Compound; System; Functional; Remark; log10 k_f(200 °C) in s⁻¹; log10 k_f(300 °C) in s⁻¹; log10 k_f(400 °C) in s⁻¹
C2H2(ads) → 2 CH(ads) on Ir(111) with 23.3 preadsorbed B atoms per nm²; 1.03 nm² of surface per periodic cell; harmonic transition-state theory on rev-vdW-DF2; "this method missed its lab check on clean surfaces' barriers; the surface itself rearranges; the layer rearranges into a higher form than its reference, and a lower one may exist; the saddle has no imaginary mode on a rigid slab; the search may have missed a lower arrangement of the layer"; -1.0; 1.5; 3.3